Simulation summary

With r²SCAN+rVV10, we obtain for Ga4GeO8(20-1) on top of BaSi2O5(100) a work of separation per unit area of 0.57 J/m^2, a minimum atom–atom distance between film and substrate of 2.04 Å and a dipole potential step across the interface of 3.25 eV.